compound	symmetry	system	theory	remark	shortest Sc–Se separation, defect charge 0 [Å]	magnitude of the Sc displacement from its lattice site for defect charge 0 [Å]	shortest Sc–Se separation, defect charge -2 [Å]	magnitude of the Sc displacement from its lattice site for defect charge -2 [Å]
As2Se3 (arsenic triselenide)	#12	Sc on the As site, 4i site, CN = 6 (Se), mean d = 2.68 Å	DFT-HSE06	this charge state isn't settled	2.65	0.14	2.63	0.17